First-principles data

We ran RPBE//rev-vdW-DF2 on the reaction CHCHCHCHCHCC* → CCHCHCHCHCC* + H* on Mo(110) and found that its reaction barrier measured from the adsorbed reactant is 0.55 eV.
We ran optB88-vdW//rev-vdW-DF2 on the reaction Ru(CH3)* → Ru(CH2)* + H* on Ru(0001) (remark: the same calculation in rev-vdW-DF2 missed its lab check) and found that its reaction barrier measured from the adsorbed reactant is 0.64 eV.